Calculated properties

At the r²SCAN level, NdCrO3 (neodymium orthochromite) (Pnma) shows a bulk modulus of 194 GPa. According to r²SCAN+D4, CrCuF8 (I4/m) has a bulk modulus of 19 GPa. According to r²SCAN+rVV10, NdS2 (neodymium disulfide) (P21/c) has a bulk modulus of 84 GPa. According to r²SCAN, AlNbTi4 (Pmma) has a bulk modulus of 128 GPa. According to r²SCAN, Cu6FeO8 (Fm-3m) has a bulk modulus of 155 GPa. At the r²SCAN+U level, CuAgF3 (P-1) shows a bulk modulus of 79 GPa. At the PBEsol level, Co2Pd2Te (Fdd2) shows a bulk modulus of 164 GPa. At the r²SCAN+rVV10 level, full-Heusler BiAuSr2 shows a bulk modulus of 41 GPa. At the r²SCAN level, NaAlC2O6 (R-3) shows a bulk modulus of 81 GPa. At the r²SCAN level, IrCo3 (P63/mmc) shows a bulk modulus of 247 GPa. At the r²SCAN level, Fe2TcB (Cmcm) shows a bulk modulus of 241 GPa. At the PBEsol level, Pd6Ni2Te (Cmmm) shows a bulk modulus of 172 GPa. At the r²SCAN level, CuYOSe (P4/nmm) shows a bulk modulus of 91 GPa. At the r²SCAN level, RuCo5Y4 (C2) shows a bulk modulus of 91 GPa. According to r²SCAN+U, V2SiO4 (Imma) has a bulk modulus of 185 GPa. According to r²SCAN+rVV10, trigonal silver fulminate (AgCNO) (R-3) has a bulk modulus of 28 GPa. According to r²SCAN, AgGe4As3 (P-43m) has a bulk modulus of 57 GPa. According to r²SCAN, Ti5Mn3N5 (P4/mmm) has a bulk modulus of 188 GPa. According to r²SCAN+U, CuMnC2O6 (P2/c) has a bulk modulus of 109 GPa. According to r²SCAN+rVV10, TeS2 (P-3m1) has a bulk modulus of 32 GPa. At the r²SCAN level, Ti3CrCo6Si2 (P3m1) shows a bulk modulus of 180 GPa. According to PBEsol, RhTi4N3 (P63/mmc) has a bulk modulus of 256 GPa. At the r²SCAN+U level, LiNi2Ga3O7 (C2/m) shows a bulk modulus of 92 GPa. At the r²SCAN level, Zn4PtRh4Ge (R-3m) shows a bulk modulus of 203 GPa. At the r²SCAN+U level, VCuO3 (R3c) shows a bulk modulus of 139 GPa. According to r²SCAN, Ti4Sr4O11 (Amm2) has a bulk modulus of 163 GPa. At the r²SCAN+U level, CoCrMoO4 (Imma) shows a bulk modulus of 179 GPa. At the r²SCAN+rVV10 level, AuCu3Cs4Te14Se2 (P1) shows a bulk modulus of 18 GPa. According to PBEsol, Sn2InV9 (Cmcm) has a bulk modulus of 150 GPa. At the PBEsol level, Al4Fe3Li (I4/mmm) shows a bulk modulus of 141 GPa. At the r²SCAN level, WZr2B4N (R-3m) shows a bulk modulus of 283 GPa. According to r²SCAN, MnFe5 (F-43m) has a bulk modulus of 183 GPa.